First-principles data

| compound | functional | remark | result |
|---|---|---|---|
| I41/a SrZnF4(112) on Pnma PbCl2(001) | r2SCAN+rVV10 with HSE06 band edges | this method missed its lab check | CBO (SrZnF4 − PbCl2) 0.92 eV |
| rhombohedral ZnTiO3(0001)/rhombohedral Bi2GeTe4(0001) | r2SCAN+rVV10 with HSE06 band edges | this method missed its lab check | CBO (ZnTiO3 − Bi2GeTe4) 3.17 eV |
| tetragonal Ba2SnO4(001)/orthorhombic PbCl2(100) | r2SCAN+rVV10 with HSE06 band edges | this method missed its lab check | CBO (Ba2SnO4 − PbCl2) 3.55 eV |
| SiO2(001) [P41212]/cubic Bi4Si3O12(100) | r2SCAN+rVV10 with HSE06 band edges | this method missed its lab check | CBO (SiO2 − Bi4Si3O12) 1.77 eV |
| I23 Bi12SiO20(100) on Pnma SrGd2O4(001) | r2SCAN+rVV10 with HSE06 band edges | 4f levels left out; this method missed its lab check | CBO (Bi12SiO20 − SrGd2O4) -1.68 eV |
| cubic La2Hf2O7(110)/cubic PbS(110) | r2SCAN+rVV10 with HSE06 band edges | this method missed its lab check | CBO (La2Hf2O7 − PbS) 3.49 eV |
| rhombohedral Ge4As2Te7(0001)/cubic PbS(111) | r2SCAN+rVV10 with HSE06 band edges | this method missed its lab check | CBO (Ge4As2Te7 − PbS) -0.37 eV |
| orthorhombic Sb2S3(100)/orthorhombic Bi2S3(100) | r2SCAN+rVV10 with HSE06 band edges | this method missed its lab check | CBO (Sb2S3 − Bi2S3) 0.64 eV |
| P-43m Cu3TaS4(110) on R3c BiAlO3(11-20) | r2SCAN+rVV10 with HSE06 band edges | this method missed its lab check | CBO (Cu3TaS4 − BiAlO3) 0.89 eV |
| orthorhombic KCuO2(110)/monoclinic Bi2Se3O10(110) | r2SCAN+rVV10 with HSE06 band edges | this method missed its lab check | CBO (KCuO2 − Bi2Se3O10) -0.41 eV |
| cubic PbSe(100)/tetragonal PdS(001) | r2SCAN+rVV10 with HSE06 band edges | - | CBO (PbSe − PdS) -0.16 eV |
| tetragonal Bi2O2Se(103)/cubic SrTiO3(110) | r2SCAN+rVV10 with HSE06 band edges | - | CBO (Bi2O2Se − SrTiO3) -0.80 eV |
| tetragonal AlInP2(112) [zincblende (110)]/cubic SiGe(110), coincidence cell 2 | r2SCAN+rVV10 with HSE06 band edges | not checked against measurements | CBO (AlInP2 − SiGe) 0.23 eV |
| P63cm YInO3(10-10) on Fm-3m PbSe(100) | r2SCAN+rVV10 with HSE06 band edges | this method missed its lab check | CBO (YInO3 − PbSe) 0.71 eV |
| cubic PbSe(110)/monoclinic As2Se3(010) | r2SCAN+rVV10 with HSE06 band edges | this method missed its lab check | CBO (PbSe − As2Se3) -0.63 eV |
| I4/mmm CaO2(001) on Pca21 ZrO2(100) | r2SCAN+rVV10 with HSE06 band edges | this method missed its lab check | CBO (CaO2 − ZrO2) 0.29 eV |
| hexagonal BaNiO3(11-20)/cubic PbTe(110) | r2SCAN+rVV10 with HSE06 band edges | - | CBO (BaNiO3 − PbTe) 0.12 eV |
| rhombohedral Bi2GeTe4(0001)/tetragonal MgF2(110) | r2SCAN+rVV10 with HSE06 band edges | this method missed its lab check | CBO (Bi2GeTe4 − MgF2) -3.53 eV |
| rhombohedral GeSb2Te4(0001)/TiO2(101) [I41/amd] | r2SCAN+rVV10 with HSE06 band edges | this method missed its lab check | CBO (GeSb2Te4 − TiO2) -0.03 eV |
| tetragonal Ga2AsP(001) [zincblende (100)]/monoclinic Bi2O3(10-1) | r2SCAN+rVV10 with HSE06 band edges | - | CBO (Ga2AsP − Bi2O3) 0.68 eV |
| monoclinic HfS3(001)/cubic PbTe(100) | r2SCAN+rVV10 with HSE06 band edges | this method missed its lab check | CBO (HfS3 − PbTe) 0.04 eV |
| P4/nmm BiOF(001) on P4mm BaTiO3(100) | r2SCAN+rVV10 with HSE06 band edges | this method missed its lab check | CBO (BiOF − BaTiO3) -0.28 eV |
| cubic PbTe(100)/monoclinic Y2SiO5(10-1) | r2SCAN+rVV10 with HSE06 band edges | this method missed its lab check | CBO (PbTe − Y2SiO5) -2.82 eV |
| Cmcm TlI(010) on P-3m1 CaZn2As2(0001) | r2SCAN+rVV10 with HSE06 band edges | this method missed its lab check | CBO (TlI − CaZn2As2) -0.45 eV |
| chalcopyrite MgGeP2(001)/tetragonal AlInP2(001) [zincblende (100)], coincidence cell 2 | hybrid DFT (HSE06) | not checked against measurements | CBO (MgGeP2 − AlInP2) -0.10 eV |
| orthorhombic TiP2S6(100)/tetragonal BiOF(001) | r2SCAN+rVV10 with HSE06 band edges | this method missed its lab check | CBO (TiP2S6 − BiOF) -1.40 eV |
| hexagonal MoSe2(0001)/yellow TlI(010) | r2SCAN+rVV10 with HSE06 band edges | this method missed its lab check | CBO (MoSe2 − TlI) -0.80 eV |
| I4/mmm Nd2O2Te(103) on Fm-3m PbF2(110) | r2SCAN+rVV10 with HSE06 band edges | 4f levels left out; this method missed its lab check | CBO (Nd2O2Te − PbF2) 0.24 eV |
| monoclinic Ga2O3(100)/cubic PbS(100) | r2SCAN+rVV10 with HSE06 band edges | this method missed its lab check | CBO (Ga2O3 − PbS) 0.84 eV |
| trigonal BiPO4(0001)/trigonal Ge2As2Te5(0001) | r2SCAN+rVV10 with HSE06 band edges | this method missed its lab check | CBO (BiPO4 − Ge2As2Te5) 1.67 eV |
| Pnma BiF3(010) on F-43m GaN(100) | r2SCAN+rVV10 with HSE06 band edges | this method missed its lab check | CBO (BiF3 − GaN) 0.71 eV |
| Fm-3m PbS(100) on Cmme Pb2OClF(010) | r2SCAN+rVV10 with HSE06 band edges | this method missed its lab check | CBO (PbS − Pb2OClF) -0.24 eV |